First-principles data

Within DFT-r2SCAN, Ti5In6(001) (space group Immm) (6.6 Å thick layer) is found to have a D(E) averaged from about 0.2 eV below to about 0.2 eV above E_F of 1.277 states/eV per atom.
L21 MnCo2Ge was studied in DFT (LDA) (remark: doubtful: the average over energy may be far from the value at the Fermi level itself, and can even change the other way), where its spin polarization near the Fermi level equals 25.62 %.
Within r2SCAN+D3(BJ), I replacing Se (site 1 of 2) in TiPt2S2Se4 (space group P-3m1) (on 1 of 16 sublattice sites) is found to have a ΔE_sub of 0.7 eV.
Within DFT-PBEsol, Cd replacing Cu in MgCu2GeTe4 (space group I-42m) (on 1 of 8 sublattice sites) is found to have a theoretical widest band gap in the vicinity of the Fermi level of 0.333 eV and a theoretical gap between the highest occupied and lowest unoccupied levels of 0.000 eV.
IrCo4Pt (space group P-3m1) was studied in PET-OMat-S (machine-learned potential), where its Voigt–Reuss–Hill shear modulus equals 110.3 GPa, its Young's modulus (Voigt–Reuss–Hill average) equals 282.7 GPa, its elastic stiffness constant C11 equals 410.5 GPa, its elastic stiffness constant C12 equals 144.3 GPa, its elastic stiffness constant C13 equals 112.1 GPa and its elastic stiffness constant C33 equals 382.8 GPa.
CaAl2Si2 (space group P6_3/mmc) was studied in DFT-r2SCAN, where its D(E) averaged from about 0.4 eV below to about 0.4 eV above E_F equals 0.148 states/eV per atom.
Within DFT-PBEsol, AlIn5Sb6 (space group P31m) is found to have a mean atomic volume of 34 A^3/atom.
Within v2-sregTM, Mn replacing Al in MoSi2-type Au2Al (space group I4/mmm) (on 1 of 9 sublattice sites) is found to have a D(E) averaged from about 0.4 eV below to about 0.4 eV above E_F of 0.252 states/eV per atom, a spin polarization near the Fermi level of 3.19 %, a total spin moment per cell of 3.945 μB and a largest local magnetic moment (spin contribution) of 3.845 μB.
A neutral In vacancy defect in CuInSn2 (space group P4/mmm) (32-atom supercell, elemental reference states) was studied in DFT-r2SCAN, where its defect formation enthalpy ΔH_f equals 0.0 eV.
PtCu4Ga(10-10) (space group P-3m1) (14.4 Å thick layer) was studied in AM05 (remark: doubtful: it includes the strain energy of another functional's geometry), where its surface energy per unit area equals 1.4 J m-2.
Y2PdAuAl4 (space group Amm2) was studied in WC, where its D(E) averaged from about 0.2 eV below to about 0.2 eV above E_F equals 0.266 states/eV per atom.
Co2Ni3Al2(100) (space group C2/m) (3.7 Å thick layer) was studied in PBEsol+SOC, where its surface energy per unit area equals 2.5 J m-2.